According to DFT-PBEsol, BaNbP2O8 in C2/m (+1.5% uniaxial strain along [100]) has a volume of 14.6 Å³ per atom.
At the DFT-PBEsol level, WCo3 in I4/mmm shows a lattice constant a of 3.565 Å, a lattice constant c of 7.113 Å, a density of 13.24 g/cm³, a mean distance to the nearest neighbour of 2.518 Å and a mean distance from W to its 12 nearest neighbours of 2.519 Å.
According to DFT-PBEsol, Cs3RbTlBr5 in P1 has an energy of formation of -1.69 eV per atom.
According to DFT-r2SCAN, trigonal Mn3HgSe3Te in P3m1, no. 156 (remark: not the ground state) has a net moment of 1.88 μB per atom.
According to DFT-PBEsol, orthorhombic tantalum ruthenium silicide (TaRuSi) in Cmcm, no. 63 has a density of states within about 0.2 eV of the Fermi level of 0.603 states/eV per atom, a shear modulus (Hill average) of 117.5 GPa, a Young's modulus (Hill average) of 305.3 GPa, a Drude plasma energy (mean over directions) of 4.462 eV, a resistivity times mean free path, ρλ (mean over directions) of 11.03 10⁻¹⁶ Ω m² and a Poisson's ratio (Hill average) of 0.299.
According to MS0, TiNb3C3 in R3m has an energy of formation of -0.55 eV per atom.
According to DFT-r2SCAN, rhombohedral ZnCd4S3Se2 in R3m, no. 160 has a lattice constant a of 4.156 Å, a lattice constant c of 51.14 Å, a density of 5.009 g/cm³ and a mean distance to the nearest neighbour of 2.503 Å.
At the DFT-HSE06 level, Pt7Ni in Fm-3m (+2% biaxial strain in the (001) plane) (remark: doubtful) shows a net moment of 0.48 μB per atom.
According to SOGGA11, InAl2B2N5 in Imm2 (+3% uniaxial strain along [001], other dimensions held) has an energy relative to the unstrained cell of 10.77 meV/atom and a uniaxial stress, positive in tension of 12.77 GPa.
At the DFT-r2SCAN level, tetragonal scandium palladium oxide (Sc3PdO) in I4/mcm, no. 140 shows a density of states within about 0.2 eV of the Fermi level of 0.828 states/eV per atom.
According to MACE-MPA-0 (machine-learned potential), tetragonal V-Ir-Zn compound VIr2Zn in P4/mmm, no. 123 has a volume of 14.0 Å³ per atom.
At the MS1 level, Ti4C3 in I4/mmm shows a density of states within about 0.2 eV of the Fermi level of 0.355 states/eV per atom.
At the DFT-HSE06 level, tetragonal Sc2La2Ge2N in I4/mmm, no. 139 (remark: without LO-TO splitting) shows a top optical phonon of 423 cm⁻¹.
According to optB88-vdW, rhombohedral Pb2Sn2SeTe3 in R3m, no. 160 has a computed band gap of 0.29 eV.
At the HISS+SOC level, AlSiTe3 in P-31m (on the lattice of InSiTe3) shows a computed smallest direct gap of 1.936 eV.
At the PET-OMAD-S (machine-learned potential) level, rhombohedral rubidium azide (RbN3) in R-3m, no. 166 shows a volume of 23.1 Å³ per atom.